Formula & Space group & Functional & Average distance between Te and its 4 nearest neighbours [Å] \\
\hline
Zn$_6$S$_2$Te$_3$Se & P1 & r²SCAN & 2.625 \\